Computed values

We ran r2SCAN on HSE06 geometries on the Y-Ga pair (YAl–GaAl) in aluminium nitride (defect charge +1, electron spin 1/2, point symmetry ~C1) and found that its net spin on all the Al atoms is 0.00 electrons, its net spin on all the Ga atoms is -0.01 electrons, its net spin on all the N atoms is 0.95 electrons and its net spin on all the Y atoms is 0.05 electrons. We ran PBEsol on HSE06 geometries on the Mg-Ga pair (MgAl–GaAl) in α-aluminum(III) oxide (defect charge 0, electron spin 1/2, point symmetry ~C1) and found that its net spin on all the Al atoms is 0.00 electrons, its net spin on all the Ga atoms is 0.00 electrons, its net spin on all the Mg atoms is 0.00 electrons and its net spin on all the O atoms is 1.00 electrons.